DFT results

PtSTe (P-3m1), neutral S-on-Te antisite (S_Te), 24-atom cell, μ_i = μ_i(pure element); PBE+D3(BJ); defect formation energy -0.1 eV
Sn8AuPt (100) (C222), 6.4 Å thick; WC (remark: doubtful: it includes the strain energy of another functional's geometry); E_surf 0.6 J/m^2
L12 FeNi3 (111) (Pm-3m), 8.2 Å thick; revPBE (remark: doubtful: it includes the strain energy of another functional's geometry); E_surf 1.8 J/m^2
Fe2Mn (010) (Cmmm), 4.0 Å thick; DFT-PBE (remark: doubtful); work function Φ 4.8 eV
InGaSSe (R3m); DFT (LDA); formation enthalpy -0.6 eV per atom
nickel subsulfide, film with its surfaces parallel to the (10-11) planes, ~12 Å thick, outermost Ni replaced by Mg; r2SCAN+rVV10; density of states within about 0.2 eV of the Fermi energy 0.544 states/eV per atom
Al5P3As2 (100) (Imm2), 7.9 Å thick; DFT-PBE; computed bandgap 1.4 eV
bismuth telluride (R-3m); PBE+D3 (remark: doubtful: it includes the strain energy of another functional's geometry); formation enthalpy -0.2 eV per atom [measured: formation enthalpy = -77.4 kJ/mol, or -0.16 eV/atom (298 K)]
SnGe2 (P3m1), neutral interstitial H atom (H_i), 24-atom simulation cell, Ge-rich chemical potentials; DFT-PBEsol; defect formation energy 1.2 eV
WTaSe4 (C2/m); r2SCAN+rVV10; computed bandgap 0.0 eV
MgVPBr (P4/mmm); PW91 (remark: doubtful); density of states within about 0.4 eV of the Fermi energy 0.634 states/eV per atom
Au2GaInS6 (P1); PET-MAD-S 1.6 (machine-learned potential); G_Hill 17.77 GPa; Young's modulus (Voigt–Reuss–Hill average) 43.59 GPa; max. Γ phonon freq. (computed cell) 351.2 cm^-1; mixing energy relative to InAuS3 and GaAuS3 in the Cc structure -2.444 meV/atom; isotropic Poisson ratio (VRH) 0.227; longitudinal sound speed in the polycrystalline material 2.999 km s⁻¹
MnP-type nickel germanide (001), 5.7 Å thick; DFT-PBEsol; density of states within about 0.2 eV of the Fermi energy 0.511 states/eV per atom
CuSnO2 (P4mm), sheet, 1 layer; r2SCAN+SOC (remark: doubtful); work function Φ 5.1 eV
ReNbS3Te (P3m1), P dopant on a Te site (P_Te), substitution level 1/4; PBE+D3(BJ) (remark: doubtful: the average over energy may be far from the value at the Fermi level itself, and can even change the other way); density of states within about 0.4 eV of the Fermi energy 0.537 states/eV per atom
MgCuO3 (R-3), (0001) surface, 9.1 Å film; DFT-r2SCAN; magnetic moment per atom 0.2 μB/atom
KCsBr2 (11-20) (P-3m1), 9.4 Å thick; DFT-PBEsol; ionization energy 5.8 eV
BiSb3Te2Se4, ultrathin sheet; HSE06@PBE (remark: doubtful); CBM depth below vacuum 4.7 eV
Cu3Ag2NaCl6 (P31m); DFT-HSE06; computed bandgap 2.4 eV
HgCdZnMgSe4 (Pm); MACE-MPA-0 (machine-learned potential); volume 28 Å³/atom
Si3C (11-20) (P3m1), 5.1 Å thick; r2SCAN+D4; density of states within about 0.2 eV of the Fermi energy 0.424 states/eV per atom
CsRb3 (Fm-3m), (110) surface, 16.0 Å film; revPBE; density of states within about 0.2 eV of the Fermi energy 0.965 states/eV per atom
double perovskite LiBa2ReO6 (Fm-3m); DFT-PBEsol; ⟨ε_∞⟩ 4.860
SnMgO2 (Pm), In dopant on a Mg site (In_Mg) (site 2 of 3), substitution level 1/6; DFT-HSE06 (remark: doubtful); computed max. energy gap near E_F 0.645 eV
InAl2N3 (P3m1), Ge substituting for Al (site 3 of 4), 1 in 12; DFT-PBE; a-axis lattice constant 3.267 angstrom; length of lattice vector c 16.23 angstrom; average bond length at the dopant site (4 nearest neighbors) 1.941 angstrom; lattice volume change on a per-atom basis 1.253 %
rocksalt rubidium fluoride (001) (Fm-3m), 17.2 Å thick; AM05 (remark: doubtful); computed bandgap 5.5 eV [measured: bulk RbF (rocksalt, Fm-3m): band gap = 10.5 eV (80 K, direct, Γ15(3/2)-Γ1 interband threshold, optical absorption)]
SnAuLi (P6_3/mmc), Cd dopant on an Au site (Cd_Au), 16.7% Cd-doped; DFT-PBE; a-axis lattice constant 4.777 angstrom; length of lattice vector c 6.197 angstrom; average bond length at the dopant site (11 nearest neighbors) 3.109 angstrom; lattice volume change on a per-atom basis 2.290 %
niobium carbide (I4/mmm), B dopant on a C site (B_C), (001)-oriented, in-plane biaxial strain of +1.6%, 1 of 16 sites doped; DFT-PBE; density of states within about 0.4 eV of the Fermi energy 0.387 states/eV per atom
GaAlN2 (11-20) (P3m1), 7.9 Å thick; DFT-PBE; ionization energy 5.7 eV
Sn3La5 (P6_3/mcm); DFT-r2SCAN; density of states within about 0.4 eV of the Fermi energy 0.900 states/eV per atom
antifluorite Rb2Se (Fm-3m), (110) surface, 5.7 Å film; r2SCAN+D3(BJ)-ATM; CBM depth below vacuum 1.2 eV
MgBeO2 (11-20) (P3m1), 7.6 Å thick; DFT-PBE; mean NN distance 1.681 angstrom; height difference between the highest and lowest nuclei in the film 6.322 angstrom; minimum atomic pair distance r_min 1.543 angstrom